Relaxed structures from a DFT study of Ti on Ge's site at the perfect screw dislocation in Ge (Fd-3m)

They can include metastable forms and reference structures, such as a clean host or a free molecule. Learned potentials proposed many of the starting structures, and made any amorphous part.

The defect in the dipole's cell (Ge575Ti, charge -2), relaxed in r2SCAN:
576
Lattice="21.2816 -19.7002 2.0054 20.7081 19.7002 -2.014 0 0 16.0607" pbc="T T T"
Ge 30.178 10.235 -1.009
Ge 27.85 9.44 -0.785
Ge 13.865 6.923 -0.666
Ge 13.865 9.388 -0.736
Ge 25.536 6.172 -0.576
Ge 16.186 10.222 -0.587
Ge 23.18 10.28 -0.573
Ge 25.49 13.581 -0.611
Ge 18.558 6.141 -0.493
Ge 20.874 6.982 -0.486
Ge 20.86 9.442 -0.528
Ge 16.176 12.685 -0.55
Ge 23.168 12.742 -0.516
Ge 18.495 13.517 -0.47
Ge 18.592 3.683 -0.349
Ge 18.464 15.977 -0.329
Ge 20.774 16.825 -0.307
Ge 14.191 -0.474 0.047
Ge 16.448 0.381 -0.037
Ge 40.783 0.407 0.009
Ge 20.698 19.281 -0.049
Ge 28.183 -0.266 0.063
Ge 5.835 0.471 0.09
Ti 30.757 0.032 0.18
Ge 33.435 0.306 0.179
Ge 25.783 -3.63 0.419
Ge 14.115 -2.939 0.372
Ge 5.715 2.922 0.376
Ge 36.053 3.633 0.421
Ge 28.101 -2.754 0.582
Ge 33.745 2.763 0.587
Ge 8.048 3.676 0.63
Ge 11.826 -6.302 0.746
Ge 11.836 -3.88 0.667
Ge 8.048 6.158 0.731
Ge 30.46 -6.933 0.862
Ge 31.354 6.927 0.86
Ge 31.357 9.394 0.943
Ge 10.36 9.437 1.002
Ge 9.474 -7.002 1.081
Ge 10.363 6.966 1.086
Ge 32.756 -6.051 1.187
Ge 29.049 3.669 1.162
Ge 29.025 6.13 1.155
Ge 12.689 10.239 1.214
Ge 32.745 -3.523 1.276
Ge 26.684 10.271 1.268
Ge 26.676 12.743 1.34
Ge 7.064 -2.78 1.44
Ge 12.755 2.801 1.402
Ge 15.053 6.113 1.387
Ge 24.367 6.999 1.441
Ge 17.361 9.409 1.436
Ge 24.354 9.46 1.414
Ge 15.003 13.517 1.442
Ge 15.073 3.65 1.544
Ge 22.047 6.165 1.529
Ge 17.373 6.949 1.486
Ge 19.681 10.246 1.479
Ge 19.666 12.705 1.528
Ge 21.982 13.545 1.517
Ge 4.749 -3.649 1.563
Ge 35.102 -2.84 1.596
Ge 26.731 2.872 1.565
Ge 10.755 -0.569 1.676
Ge 19.766 2.86 1.695
Ge 22.075 3.705 1.663
Ge 21.947 16.003 1.666
Ge 35.009 -0.381 1.936
Ge 26.703 0.408 1.886
Ge 17.54 -0.45 2.033
Ge 24.425 -0.399 1.985
Ge 2.279 0.437 1.993
Ge 12.972 0.371 1.963
Ge 19.842 0.404 1.974
Ge 37.331 0.396 2.035
Ge 6.974 -0.343 2.118
Ge 20.033 -16.837 2.283
Ge 22.34 -15.985 2.301
Ge 22.241 -3.695 2.303
Ge 17.594 -2.909 2.275
Ge 24.544 -2.843 2.348
Ge 22.32 -13.525 2.435
Ge 19.957 -6.998 2.439
Ge 22.27 -6.152 2.448
Ge 15.287 -3.758 2.382
Ge 37.267 2.845 2.366
Ge 4.542 3.74 2.39
Ge 17.655 -12.762 2.484
Ge 24.635 -12.682 2.511
Ge 17.65 -10.302 2.529
Ge 24.636 -10.22 2.544
Ge 19.966 -9.457 2.485
Ge 15.297 -6.217 2.522
Ge 15.338 -13.606 2.578
Ge 26.962 -6.911 2.62
Ge 10.624 -2.897 2.614
Ge 12.98 -9.513 2.733
Ge 26.952 -9.37 2.684
Ge 12.986 -7.06 2.739
Ge 29.328 -3.64 2.694
Ge 32.523 3.632 2.669
Ge 29.299 -6.109 2.82
Ge 9.202 3.008 2.763
Ge 32.535 6.095 2.81
Ge 30.171 0.431 2.863
Ge 9.103 0.597 3.049
Ge 30.178 10.244 3.005
Ge 30.192 2.865 3.148
Ge 33.962 -6.991 3.2
Ge 8.3 -6.14 3.159
Ge 11.55 6.121 3.164
Ge 27.868 6.96 3.219
Ge 27.855 9.431 3.238
Ge 8.314 -3.663 3.283
Ge 11.554 3.649 3.311
Ge 13.874 6.943 3.347
Ge 13.864 9.41 3.273
Ge 31.636 -2.838 3.375
Ge 25.535 6.177 3.44
Ge 16.189 10.227 3.426
Ge 23.175 10.272 3.438
Ge 25.484 13.568 3.39
Ge 18.548 6.136 3.52
Ge 20.867 6.976 3.525
Ge 20.854 9.437 3.486
Ge 16.176 12.688 3.459
Ge 23.162 12.733 3.496
Ge 18.495 13.521 3.544
Ge 36.264 -3.721 3.589
Ge 3.544 -2.842 3.633
Ge 16.264 2.827 3.615
Ge 25.557 3.719 3.559
Ge 38.581 -2.897 3.705
Ge 23.245 2.889 3.691
Ge 18.58 3.674 3.663
Ge 18.469 15.981 3.688
Ge 20.776 16.827 3.714
Ge 28.016 -0.337 3.886
Ge 3.377 -0.396 3.987
Ge 21.008 -0.419 4.009
Ge 38.548 -0.441 3.975
Ge 16.31 0.377 3.987
Ge 23.292 0.434 3.963
Ge 40.846 0.405 4.016
Ge 20.711 19.281 4.004
Ge 13.991 -0.489 4.099
Ge 33.969 0.366 4.085
Ge 5.635 0.457 4.067
Ge 23.519 -16.808 4.281
Ge 18.867 -16.017 4.331
Ge 18.762 -3.73 4.301
Ge 21.067 -2.875 4.274
Ge 18.787 -6.189 4.439
Ge 25.751 -3.643 4.418
Ge 14.112 -2.939 4.387
Ge 31.743 -0.539 4.423
Ge 5.712 2.921 4.393
Ge 36.064 3.645 4.436
Ge 18.84 -13.559 4.467
Ge 25.808 -13.502 4.521
Ge 21.153 -12.716 4.455
Ge 21.144 -10.256 4.495
Ge 23.461 -9.414 4.536
Ge 16.474 -7.032 4.517
Ge 23.454 -6.953 4.482
Ge 28.062 -2.773 4.536
Ge 14.157 -12.795 4.631
Ge 16.476 -9.492 4.553
Ge 25.771 -6.107 4.58
Ge 11.779 -3.694 4.643
Ge 33.743 2.799 4.577
Ge 28.129 -12.683 4.694
Ge 14.161 -10.34 4.693
Ge 28.13 -10.225 4.707
Ge 11.78 -6.176 4.746
Ge 7.991 3.859 4.685
Ge 8.001 6.28 4.762
Ge 30.47 -6.983 4.889
Ge 31.354 6.943 4.877
Ge 30.46 -9.443 4.963
Ge 10.365 9.428 5.023
Ge 31.355 9.408 4.957
Ge 9.466 -6.985 5.104
Ge 10.357 6.969 5.097
Ge 32.824 -6.287 5.223
Ge 29.04 3.654 5.247
Ge 29.038 6.128 5.201
Ge 32.839 -3.868 5.291
Ge 12.702 10.193 5.266
Ge 26.67 10.287 5.272
Ge 7.071 -2.821 5.422
Ge 15.046 6.109 5.408
Ge 24.349 9.46 5.428
Ge 26.662 12.748 5.354
Ge 12.765 2.765 5.45
Ge 22.041 6.168 5.541
Ge 17.371 6.945 5.504
Ge 24.36 7 5.454
Ge 17.358 9.409 5.453
Ge 19.681 10.246 5.496
Ge 19.665 12.708 5.546
Ge 15.018 13.487 5.472
Ge 21.986 13.547 5.533
Ge 4.752 -3.669 5.567
Ge 35.111 -2.924 5.621
Ge 26.712 2.904 5.58
Ge 15.08 3.637 5.567
Ge 9.067 0.55 5.694
Ge 19.759 2.862 5.707
Ge 22.069 3.709 5.676
Ge 21.951 16.009 5.686
Ge 26.797 0.45 5.861
Ge 17.54 -0.451 5.999
Ge 35.18 -0.464 5.998
Ge 6.849 -0.391 5.985
Ge 24.487 -0.39 5.987
Ge 19.826 0.405 5.963
Ge 37.442 0.377 6.044
Ge 12.854 0.328 6.127
Ge 2.299 0.435 6.066
Ge 20.05 -16.84 6.295
Ge 22.355 -15.993 6.316
Ge 22.243 -3.688 6.318
Ge 17.586 -2.908 6.283
Ge 15.282 -3.76 6.401
Ge 24.552 -2.836 6.361
Ge 37.276 2.824 6.371
Ge 4.543 3.739 6.404
Ge 22.33 -13.533 6.45
Ge 17.658 -12.754 6.499
Ge 24.643 -12.69 6.527
Ge 17.651 -10.295 6.546
Ge 19.968 -9.452 6.502
Ge 19.958 -6.993 6.458
Ge 15.299 -6.219 6.529
Ge 22.273 -6.148 6.464
Ge 15.34 -13.596 6.6
Ge 24.633 -10.232 6.558
Ge 26.949 -6.952 6.625
Ge 9.2 2.876 6.632
Ge 12.976 -9.501 6.718
Ge 26.958 -9.416 6.693
Ge 12.978 -7.041 6.704
Ge 29.264 -3.67 6.662
Ge 32.51 3.627 6.7
Ge 29.274 -6.137 6.819
Ge 10.626 -3.023 6.777
Ge 32.525 6.103 6.824
Ge 31.743 -0.631 6.995
Ge 30.175 10.246 7.021
Ge 10.725 -0.613 7.062
Ge 8.279 -6.137 7.182
Ge 31.62 -3.044 7.216
Ge 11.528 6.113 7.177
Ge 27.843 7.015 7.217
Ge 27.842 9.465 7.24
Ge 33.993 -7.063 7.274
Ge 8.275 -3.665 7.33
Ge 30.172 2.899 7.284
Ge 11.512 3.639 7.298
Ge 13.864 9.382 7.316
Ge 13.864 6.919 7.375
Ge 25.492 13.574 7.417
Ge 18.558 6.143 7.538
Ge 25.529 6.186 7.454
Ge 20.877 6.981 7.545
Ge 20.86 9.442 7.504
Ge 16.186 10.215 7.451
Ge 23.182 10.278 7.456
Ge 16.175 12.676 7.494
Ge 23.167 12.741 7.515
Ge 36.286 -3.756 7.613
Ge 3.56 -2.847 7.644
Ge 16.285 2.835 7.642
Ge 25.547 3.73 7.588
Ge 18.492 13.515 7.569
Ge 38.589 -2.909 7.73
Ge 23.237 2.892 7.705
Ge 18.595 3.684 7.685
Ge 18.458 15.975 7.72
Ge 20.768 16.823 7.734
Ge 38.554 -0.455 8.023
Ge 3.51 -0.398 8.026
Ge 20.982 -0.417 8.01
Ge 27.798 -0.393 7.988
Ge 33.85 0.309 7.966
Ge 16.452 0.386 7.997
Ge 23.283 0.435 7.952
Ge 40.828 0.405 8.046
Ge 20.686 19.278 8.014
Ge 14.193 -0.471 8.079
Ge 5.831 0.468 8.126
Ge 30.001 0.583 8.162
Ge 23.519 -16.807 8.309
Ge 18.872 -16.021 8.338
Ge 18.757 -3.722 8.314
Ge 21.063 -2.872 8.288
Ge 25.738 -3.662 8.43
Ge 14.116 -2.936 8.404
Ge 5.713 2.919 8.41
Ge 36.069 3.62 8.436
Ge 18.841 -13.563 8.477
Ge 25.811 -13.502 8.547
Ge 21.155 -12.72 8.465
Ge 21.143 -10.261 8.508
Ge 23.459 -9.419 8.549
Ge 16.466 -7.029 8.535
Ge 23.449 -6.96 8.497
Ge 18.78 -6.183 8.454
Ge 14.148 -12.778 8.645
Ge 16.472 -9.489 8.57
Ge 25.767 -6.124 8.588
Ge 28.053 -2.816 8.559
Ge 33.751 2.756 8.56
Ge 14.146 -10.31 8.706
Ge 11.837 -3.877 8.698
Ge 8.046 3.672 8.663
Ge 28.123 -12.666 8.762
Ge 28.125 -10.214 8.754
Ge 11.826 -6.297 8.776
Ge 8.045 6.152 8.765
Ge 30.459 -6.978 8.897
Ge 31.358 6.963 8.901
Ge 30.461 -9.441 8.978
Ge 10.356 9.426 9.042
Ge 31.362 9.424 8.976
Ge 9.473 -6.993 9.111
Ge 10.36 6.958 9.121
Ge 32.797 -6.233 9.227
Ge 29.002 6.272 9.215
Ge 32.81 -3.789 9.277
Ge 28.999 3.855 9.272
Ge 12.684 10.223 9.283
Ge 26.686 10.272 9.308
Ge 12.755 2.803 9.435
Ge 15.052 6.116 9.429
Ge 24.355 9.462 9.447
Ge 26.678 12.743 9.374
Ge 7.062 -2.78 9.47
Ge 17.374 6.948 9.52
Ge 24.37 7.003 9.479
Ge 17.362 9.408 9.474
Ge 19.682 10.245 9.514
Ge 14.997 13.498 9.493
Ge 4.749 -3.654 9.595
Ge 35.108 -2.945 9.623
Ge 26.72 2.917 9.599
Ge 15.073 3.652 9.58
Ge 22.051 6.166 9.563
Ge 19.666 12.704 9.565
Ge 21.982 13.544 9.55
Ge 10.755 -0.567 9.705
Ge 19.772 2.861 9.731
Ge 22.084 3.705 9.706
Ge 21.945 16.002 9.703
Ge 35.042 -0.492 9.96
Ge 24.387 -0.388 10.023
Ge 2.27 0.433 10.04
Ge 12.972 0.373 9.994
Ge 19.851 0.406 10.017
Ge 37.34 0.369 10.036
Ge 26.652 0.456 9.956
Ge 17.547 -0.447 10.068
Ge 6.973 -0.344 10.152
Ge 20.043 -16.839 10.313
Ge 22.347 -15.985 10.334
Ge 22.24 -3.693 10.332
Ge 17.598 -2.906 10.31
Ge 15.291 -3.753 10.414
Ge 24.544 -2.836 10.375
Ge 37.258 2.821 10.392
Ge 4.54 3.739 10.424
Ge 22.322 -13.526 10.467
Ge 17.656 -12.766 10.51
Ge 24.635 -12.686 10.542
Ge 19.966 -9.459 10.515
Ge 19.956 -6.998 10.469
Ge 22.27 -6.151 10.478
Ge 15.336 -13.61 10.601
Ge 17.648 -10.304 10.559
Ge 24.631 -10.225 10.575
Ge 26.946 -6.925 10.645
Ge 15.302 -6.211 10.554
Ge 10.625 -2.894 10.644
Ge 26.946 -9.381 10.713
Ge 29.269 -3.663 10.692
Ge 30.059 0.62 10.686
Ge 32.565 3.637 10.683
Ge 12.987 -9.499 10.765
Ge 12.99 -7.048 10.771
Ge 29.279 -6.131 10.835
Ge 9.201 3.008 10.796
Ge 32.55 6.105 10.831
Ge 30.181 10.255 11.044
Ge 9.103 0.597 11.081
Ge 8.3 -6.137 11.191
Ge 31.623 -3.022 11.238
Ge 30.217 2.994 11.182
Ge 11.55 6.121 11.2
Ge 33.955 -7.014 11.295
Ge 8.315 -3.661 11.314
Ge 11.553 3.649 11.345
Ge 27.867 6.989 11.306
Ge 13.86 9.415 11.331
Ge 27.855 9.454 11.295
Ge 13.872 6.946 11.394
Ge 25.487 13.566 11.425
Ge 25.538 6.187 11.483
Ge 20.857 9.435 11.518
Ge 16.188 10.226 11.465
Ge 23.178 10.272 11.472
Ge 16.173 12.686 11.506
Ge 23.165 12.732 11.527
Ge 16.267 2.824 11.647
Ge 25.576 3.731 11.622
Ge 18.55 6.134 11.552
Ge 20.87 6.975 11.559
Ge 18.491 13.523 11.581
Ge 36.24 -3.744 11.658
Ge 3.543 -2.845 11.667
Ge 31.805 -0.646 11.714
Ge 23.262 2.891 11.736
Ge 18.582 3.673 11.697
Ge 18.455 15.984 11.729
Ge 20.766 16.828 11.747
Ge 38.553 -2.903 11.752
Ge 28.036 -0.308 11.911
Ge 3.378 -0.398 12.026
Ge 16.312 0.376 12.02
Ge 23.318 0.438 12.034
Ge 20.686 19.282 12.038
Ge 13.992 -0.487 12.13
Ge 21.027 -0.414 12.055
Ge 38.454 -0.449 12.053
Ge 33.982 0.358 12.077
Ge 40.778 0.395 12.068
Ge 5.635 0.458 12.103
Ge 23.516 -16.811 12.317
Ge 18.773 -3.726 12.334
Ge 21.081 -2.871 12.312
Ge 18.861 -16.029 12.355
Ge 25.758 -3.623 12.444
Ge 14.113 -2.937 12.418
Ge 5.713 2.923 12.426
Ge 18.835 -13.568 12.495
Ge 21.15 -12.719 12.485
Ge 21.143 -10.257 12.526
Ge 16.479 -7.028 12.548
Ge 23.457 -6.947 12.512
Ge 18.793 -6.185 12.471
Ge 36.067 3.633 12.464
Ge 25.806 -13.502 12.555
Ge 16.481 -9.488 12.584
Ge 23.461 -9.411 12.566
Ge 25.775 -6.095 12.607
Ge 28.077 -2.752 12.566
Ge 33.748 2.795 12.606
Ge 14.168 -12.789 12.656
Ge 28.127 -12.681 12.727
Ge 14.167 -10.334 12.722
Ge 28.126 -10.222 12.74
Ge 11.78 -3.69 12.674
Ge 7.992 3.864 12.717
Ge 11.782 -6.17 12.778
Ge 8.002 6.286 12.794
Ge 30.446 -6.97 12.924
Ge 31.372 6.937 12.913
Ge 30.454 -9.433 12.993
Ge 31.362 9.403 12.986
Ge 9.468 -6.977 13.137
Ge 10.357 6.981 13.128
Ge 10.361 9.445 13.054
Ge 32.769 -6.193 13.275
Ge 29.07 6.092 13.254
Ge 12.682 10.251 13.304
Ge 26.67 10.292 13.323
Ge 32.735 -3.738 13.37
Ge 29.128 3.601 13.372
Ge 15.05 6.1 13.439
Ge 26.662 12.752 13.394
Ge 7.073 -2.821 13.453
Ge 12.765 2.763 13.481
Ge 17.372 6.943 13.535
Ge 24.361 7 13.495
Ge 17.362 9.407 13.485
Ge 24.35 9.46 13.463
Ge 19.683 10.245 13.526
Ge 15.002 13.514 13.505
Ge 4.756 -3.671 13.598
Ge 26.764 2.893 13.626
Ge 15.081 3.63 13.598
Ge 22.043 6.167 13.575
Ge 19.67 12.707 13.574
Ge 21.989 13.548 13.561
Ge 35.047 -2.89 13.663
Ge 9.071 0.551 13.723
Ge 19.763 2.86 13.738
Ge 22.073 3.709 13.713
Ge 21.955 16.01 13.71
Ge 30.982 -0.381 13.948
Ge 17.544 -0.453 14.03
Ge 6.855 -0.391 14.015
Ge 24.58 -0.363 14.044
Ge 19.83 0.404 14
Ge 26.932 0.458 14.011
Ge 2.282 0.435 14.095
Ge 37.246 0.351 14.117
Ge 34.904 -0.459 14.189
Ge 12.853 0.327 14.158
Ge 20.03 -16.847 14.332
Ge 22.341 -15.999 14.347
Ge 17.59 -2.909 14.313
Ge 15.286 -3.76 14.431
Ge 22.272 -3.676 14.353
Ge 24.585 -2.814 14.407
Ge 37.244 2.81 14.42
Ge 4.54 3.744 14.434
Ge 22.323 -13.537 14.482
Ge 17.657 -12.758 14.528
Ge 19.97 -9.45 14.534
Ge 19.967 -6.988 14.489
Ge 22.283 -6.138 14.498
Ge 15.34 -13.603 14.627
Ge 24.638 -12.69 14.559
Ge 17.653 -10.296 14.577
Ge 24.631 -10.23 14.59
Ge 15.301 -6.218 14.56
Ge 12.981 -9.501 14.749
Ge 26.954 -9.406 14.723
Ge 12.981 -7.041 14.734
Ge 26.943 -6.94 14.658
Ge 29.243 -3.638 14.709
Ge 9.202 2.877 14.662
Ge 32.532 3.6 14.737
Ge 10.626 -3.023 14.808
Ge 29.257 -6.107 14.851
Ge 32.544 6.076 14.85
Ge 10.725 -0.613 15.094
Ge 8.28 -6.136 15.217
Ge 31.48 -2.667 15.22
Ge 11.53 6.117 15.204
Ge 33.954 -6.979 15.318
Ge 30.312 2.533 15.282
Ge 11.513 3.641 15.326
Ge 27.86 6.981 15.26
Ge 8.276 -3.665 15.362
Ge 36.246 -3.727 15.649
Ge 25.564 3.715 15.622
Ge 3.563 -2.844 15.671
Ge 16.285 2.828 15.67
Ge 23.248 2.888 15.735
Ge 38.561 -2.896 15.762
Ge 3.516 -0.394 16.045
Ge 20.999 -0.416 16.039
Ge 38.49 -0.441 16.05
Ge 23.307 0.43 15.985
Ge 23.514 -16.805 16.339
Ge 18.764 -3.721 16.343
Ge 21.071 -2.871 16.317
Ge 18.847 -16.034 16.372
Ge 18.83 -13.572 16.51
Ge 21.146 -12.723 16.496
Ge 21.144 -10.261 16.539
Ge 23.461 -6.949 16.53
Ge 18.783 -6.182 16.484
Ge 25.813 -13.496 16.577
Ge 16.474 -9.489 16.6
Ge 23.461 -9.412 16.581
Ge 16.469 -7.029 16.564
Ge 25.781 -6.099 16.626
Ge 14.154 -12.783 16.676
Ge 14.15 -10.315 16.735
Ge 28.126 -12.652 16.792
Ge 28.131 -10.195 16.784
Ge 30.467 -9.407 17.008
